Simulation summary

olivine MnLiAsO₄, [001] axis strained uniaxially by -0.5%
functional: DFT-PBE
remark: not the ground state
longest distance from As to its first shell of neighbours: 1.732 Å
mean transverse strain: 0.111 %

Al₄Ga₃P₂As₅ (space group Cm, no. 8), under biaxial strain of -3% in the (010) plane
functional: DFT-PBEsol
longest distance from As to its first shell of neighbours: 2.432 Å
strain normal to the (010) plane: 2.071 %

MnNaAsO₄ (space group Pnma, no. 62)
functional: DFT-PBE
remark: not the ground state
longest distance from As to its first shell of neighbours: 1.731 Å

Ga4Al4N7As (space group Pm), at 3 GPa
functional: DFT-PBE
longest distance from As to its first shell of neighbours: 2.310 Å
change in volume: -1.922 %

ZrSc₂As₂S₂ (space group Pmmm, no. 47)
functional: DFT-PBEsol
longest distance from As to its first shell of neighbours: 2.651 Å

GaTa₂Sc₂As (space group F222, no. 22), under biaxial strain of +1.6% in the (010) plane
functional: DFT-PBE
longest distance from As to its first shell of neighbours: 2.826 Å
strain normal to the (010) plane: -1.103 %

NbTaAsP (space group Cm, no. 8), under biaxial strain of -1.5% in the (010) plane
functional: DFT-PBE
longest distance from As to its first shell of neighbours: 2.620 Å
strain normal to the (010) plane: 1.436 %

AlGa₂As₃ (space group Imm2, no. 44), under biaxial strain of -2% in the (001) plane
functional: DFT-PBEsol
longest distance from As to its first shell of neighbours: 2.443 Å
strain normal to the (001) plane: 1.859 %

Sb₂AsPF (space group C2/m, no. 12), under biaxial strain of -2% in the (001) plane
functional: PBE+D3(BJ)
longest distance from As to its first shell of neighbours: 2.704 Å
strain normal to the (001) plane: 1.594 %

Zn₂As₃I (space group C2/c, no. 15), [010] axis strained uniaxially by -0.75%
functional: DFT-PBE
longest distance from As to its first shell of neighbours: 2.561 Å
mean transverse strain: 0.211 %

AsTaTe₄ (space group Cmmm, no. 65), at a pressure of 1 GPa
functional: DFT-PBE
longest distance from As to its first shell of neighbours: 2.912 Å
change in volume: -2.003 %

Ga₂Al₂P₂AsSb (space group Cm, no. 8), under biaxial strain of -1% in the (100) plane
functional: DFT-PBEsol
longest distance from As to its first shell of neighbours: 2.474 Å
strain normal to the (100) plane: 0.516 %